Within transition-state theory on rev-vdW-DF2//r2SCAN+rVV10 (no better than guessing on published processes), the initial uptake of MoO2Cl2 with no inhibitor on clean Mo(110) compared with amorphous InGaZnO$_{4}$ with an OH density of 6.9 nm⁻² (gas-phase precursor at a pressure of 10 Pa) (remark: this method missed its lab check on sticking probabilities; first steps on ideal surfaces, not a film's selectivity; one patch of a glass that a learned potential made; the slab has a lower form; this approach missed its lab check on selectivity; uptake on InGaZnO4 may be too high; uptake on Mo(110) may be too high) is found to have a log10 of the uptake rate on Mo(110) over that on InGaZnO4 (250 °C) of 0.2.